Computed values

TiHg (Pmma) by hybrid DFT (HSE06) -> density of states within about 0.2 eV of the Fermi level 0.374 states/eV per atom, spin polarisation near the Fermi level 25.44 %, largest spin moment on one atom 1.301 μB
Ta2Pb (I4/mmm), (110)-plane biaxial strain: -2.4% by DFT-LDA -> density of states within about 0.2 eV of the Fermi level 0.401 states/eV per atom, mean Fermi velocity 5.265 10⁵ m/s, energy relative to the unstrained cell 24.99 meV/atom, mean in-plane stress, positive in tension -9.165 GPa
ordered InP0.2As0.4Sb0.4 (C2/m), shear strain of +4.5% between the [001] and [010] directions by DFT (PBEsol) -> density of states within about 0.2 eV of the Fermi level 0.489 states/eV per atom, energy relative to the unstrained cell 4.664 meV/atom, shear stress 1.349 GPa
YCuZnAl2 (I4mm) by DFT-LDA -> density of states within about 0.2 eV of the Fermi level 0.391 states/eV per atom
ScHfPtZn (P4mm) by optB88-vdW (remark: doubtful) -> density of states within about 0.2 eV of the Fermi level 0.552 states/eV per atom, mean Fermi velocity 3.653 10⁵ m/s
Zr2InAlC (P4/mmm) by vdW-DF-cx -> density of states within about 0.2 eV of the Fermi level 0.655 states/eV per atom
Ta2V3N5 (P-6m2) by DFT (r2SCAN) -> density of states within about 0.2 eV of the Fermi level 0.075 states/eV per atom
Nb2Pt (I4/mcm), (001)-plane biaxial strain: -1.6% by DFT (r2SCAN) -> density of states within about 0.2 eV of the Fermi level 0.884 states/eV per atom, energy relative to the unstrained cell 12.93 meV/atom, mean in-plane stress, positive in tension -7.330 GPa
LaTi2Ni (P4/mmm) by DFT (r2SCAN) -> density of states within about 0.2 eV of the Fermi level 1.311 states/eV per atom, Drude plasma energy (mean over directions) 3.915 eV, Drude plasma energy (in the basal plane) 4.084 eV, Drude plasma energy (along c) 3.552 eV, resistivity times mean free path, ρλ (mean over directions) 10.03 10⁻¹⁶ Ω m², resistivity times mean free path, ρλ (in the basal plane) 9.548 10⁻¹⁶ Ω m²
Zr2HfN3 (Immm), cell parameters taken from Zr2NbN3 by hybrid DFT (HSE06) -> density of states within about 0.2 eV of the Fermi level 0.265 states/eV per atom
Ta2NbV2N5 (P3m1) by DFT (PBEsol) -> density of states within about 0.2 eV of the Fermi level 0.108 states/eV per atom, shear modulus (Hill average) 247.4 GPa, Young's modulus (Hill average) 600.0 GPa, elastic constant C11 635.8 GPa, elastic constant C12 203.2 GPa, elastic constant C13 149.9 GPa
W5Mo4 (C2/m) by DFT (PBEsol) -> density of states within about 0.2 eV of the Fermi level 0.511 states/eV per atom
GaP (P-6m2) by hybrid DFT (HSE06) -> density of states within about 0.2 eV of the Fermi level 0.297 states/eV per atom, mean Fermi velocity 13.05 10⁵ m/s
VCoGe (P63/mmc), -2.4% (0001) biaxial strain, out-of-plane dimension fixed by DFT (PBEsol) (remark: doubtful: the average over energy may be far from the value at the Fermi level itself, and can even change the other way) -> density of states within about 0.2 eV of the Fermi level 0.992 states/eV per atom
LiTi2C (R3m) by DFT (r2SCAN) -> density of states within about 0.2 eV of the Fermi level 0.862 states/eV per atom, mean Fermi velocity 2.006 10⁵ m/s
Ta2CrIr (P4/mmm), -3.6% (001) biaxial strain, out-of-plane dimension fixed by DFT (r2SCAN) -> density of states within about 0.2 eV of the Fermi level 0.541 states/eV per atom, mean Fermi velocity 4.225 10⁵ m/s, energy relative to the unstrained cell 70.30 meV/atom, mean in-plane stress, positive in tension -22.39 GPa